Ca2InGe [P2_1/m, monoclinic]
functional: r2SCAN
shear modulus of elasticity: 29.4 GPa
Young's modulus E: 71.8 GPa
ν: 0.22
density: 3.98 g/cm^3
B: 42.3 GPa
universal anisotropy factor A_U: 0.44

AgZn2 [Fd-3m, cubic]
functional: r2SCAN
interband contribution to ε_2 at 0.5 eV: 37
interband contribution to ε_2 at 0.75 eV: 39
interband contribution to ε_2 at 1 eV: 43
interband contribution to ε_2 at 1.25 eV: 31
interband contribution to ε_2 at 1.5 eV: 30
interband contribution to ε_2 at 2 eV: 35

Tl2CuBrCl3 [Cmmm, orthorhombic]
functional: r²SCAN+U+rVV10
occupied Br 4p band center relative to the valence band maximum: -2.06 eV
n(Cl 3p) per atom summed over filled states: 5.5
occupied Cl 3p band center relative to the valence band maximum: -2.36 eV

K2PbMgCl6 [P2_1/c, monoclinic]
functional: r²SCAN+rVV10
ΔH_f: -2.02 eV per atom

K2U2PuTe6 [C2/m, monoclinic]
functional: r²SCAN+rVV10
ΔH_f: -1.24 eV per atom

LuAg6O8Cl [Fm-3m, cubic]
functional: r2SCAN
g(E_F): 0.58 per eV per atom

HfMn2B2 [I4/mmm, tetragonal]
functional: r2SCAN
ρλ product along the least favorable axis: 25.2 ×10⁻¹⁶ Ω m²

Cu2TiTe3 [C2/m, monoclinic]
functional: r2SCAN
real permittivity ε′ at 633 nm: 9.5
imaginary part of the relative permittivity at 633 nm: 14

ZrTaSi2As2 [P4mm]
functional: r2SCAN
interband contribution to ε_2 at 0.5 eV: 28
interband contribution to ε_2 at 0.75 eV: 20
interband contribution to ε_2 at 1 eV: 16
interband contribution to ε_2 at 1.25 eV: 17
interband contribution to ε_2 at 1.5 eV: 14
interband contribution to ε_2 at 2 eV: 13

CrAmTeO6 [P-31c, trigonal]
functional: r²SCAN+U
EFG V_zz (O): 9.85 ×10²¹ V/m²
asymmetry parameter of the electric field gradient at O: 0.66
O NQCC (absolute value): 6.10 MHz
highest-frequency O NQR line: 1.71 MHz

VWRu [P4/nmm, tetragonal]
functional: r2SCAN
real permittivity ε′ at 633 nm: -5.8
imaginary part of the relative permittivity at 633 nm: 39

Heusler Ir2MnAl [Fm-3m, cubic]
functional: r2SCAN
volume dependence of the magnetic moment, ∂ln m/∂ln V: 0.47
B: 236 GPa

Ca3Ag3AsP2 [P-62m]
functional: r2SCAN
CIELAB lightness: 68
CIELAB a*: 0.00
colour coordinate b*: -9
chroma C*: 9

YPd2Sn [P63/mmc]
functional: r2SCAN
11 component of the elastic stiffness tensor in Voigt notation: 196 GPa
12 component of the elastic stiffness tensor in Voigt notation: 94.1 GPa
13 component of the elastic stiffness tensor in Voigt notation: 77.3 GPa
33 component of the elastic stiffness tensor in Voigt notation: 158 GPa
44 component of the elastic stiffness tensor in Voigt notation: 40.6 GPa

TlCeAuSe3 [Cmcm, orthorhombic]
functional: r²SCAN+rVV10
calculated minimum direct band gap with spin-orbit coupling: 0.49 eV

Y2Sc4Ga3N3 [C2/c, monoclinic]
functional: r2SCAN
ρλ product along the least favorable axis: 116 ×10⁻¹⁶ Ω m²

CaLa2GaO [P4/mmm, tetragonal]
functional: r2SCAN
V/N: 24.1 Å^3/atom

Li3PO4 [Pnma, orthorhombic]
functional: r2SCAN
splitting of the top two valence bands: 0.00 eV

Ni2CuB [C2/m, monoclinic]
functional: r2SCAN
width of the photon-energy range with hyperbolic dispersion: 0.00 eV
absorptive part ε_2 of the interband dielectric function averaged from 800 to 2500 nm: 38

Li2AgSnF8 [Cmmm, orthorhombic]
functional: r2SCAN
EFG V_zz (Li): 0.057 ×10²¹ V/m²
asymmetry parameter of the electric field gradient at Li: 0.77
Li NQCC (absolute value): 0.056 MHz
highest-frequency Li NQR line: 0.030 MHz
EFG V_zz (Ag): 13.8 ×10²¹ V/m²
asymmetry parameter of the electric field gradient at Ag: 0.31

OsOBr2 [Immm, orthorhombic]
functional: r²SCAN+rVV10 shifted to the HSE06 gap
index of refraction along a at a wavelength of 589 nm: 4.40
n_b(589 nm): 2.75
real part of the refractive index for E ∥ c at 589 nm: 2.49

Au5Al4 [Immm]
functional: r2SCAN
n(Au 5d) per atom summed over filled states: 9.6
centre of gravity of the occupied Au 5d states with respect to the Fermi energy: -5.57 eV
n(Al 3p) per atom summed over filled states: 2.4
centre of gravity of the occupied Al 3p states with respect to the Fermi energy: -4.82 eV

Ba4LaPd3O12 [C2/m, monoclinic]
functional: r2SCAN
calculated width of the forbidden gap in the insulating spin sub-band: 2.21 eV

K4Na2Fe(HF2)3F6 [P2, monoclinic]
functional: r²SCAN+U
n(K 3p) per atom summed over filled states: 6.0
occupied K 3p band center relative to the valence band maximum: -10.36 eV
n(Fe 3d) per atom summed over filled states: 5.5
occupied Fe 3d band center relative to the valence band maximum: -4.96 eV
n(H 1s) per atom summed over filled states: 0.3
occupied H 1s band center relative to the valence band maximum: -5.80 eV

Mg2Zn3Al2 [C2/m, monoclinic]
functional: r2SCAN
g(E_F): 0.30 per eV per atom

MgInF6 [Fm-3m, cubic]
functional: r2SCAN
interband contribution to ε_2 at 0.5 eV: 1.3
interband contribution to ε_2 at 0.75 eV: 0.85
interband contribution to ε_2 at 1 eV: 1.1
interband contribution to ε_2 at 1.25 eV: 0.61
interband contribution to ε_2 at 1.5 eV: 0.15
interband contribution to ε_2 at 2 eV: 0.00

Er4OsBr4 [C2/c, monoclinic]
functional: r²SCAN+rVV10
ΔH_f: -1.49 eV per atom

Ba8RhPdPt2 [Cmmm, orthorhombic]
functional: r2SCAN
distance between the nearest barium and rhodium atoms: 3.08 Å
distance between the nearest barium and platinum atoms: 3.13 Å
distance between the nearest barium and palladium atoms: 3.18 Å

Mg2Ag7Sn2Bi [Cmmm]
functional: r2SCAN
CIELAB lightness: 84
CIELAB a*: 1
colour coordinate b*: 2
chroma C*: 2

SrZrRh2 [P4/mmm, tetragonal]
functional: r2SCAN
Sr 4d PDOS at E_F (states/eV/Sr atom): 0.25
Zr 4d PDOS at E_F (states/eV/Zr atom): 0.28
Rh 4d PDOS at E_F (states/eV/Rh atom): 0.25

Cs2RbScBr6 [Pmmn]
functional: r²SCAN+rVV10
average Bader volume of Cs: 40.8 Å^3
average Bader volume of Rb: 27.4 Å^3
average Bader volume of Sc: 10.2 Å^3
average Bader volume of Br: 41.6 Å^3

CsPaCl5 [C2/c, monoclinic]
functional: r²SCAN+rVV10
electron DOS effective mass: 14 m₀
effective density of states at the conduction band edge at 300 K: 1.4e+21 cm^-3
energy distance to the next-lowest conduction band with the same spin orientation: 0.09 eV
hole DOS effective mass: 29 m₀
effective density of states in the valence band at 300 K: 3.9e+21 cm^-3
splitting between the top valence band and the next same-spin band: 2.82 eV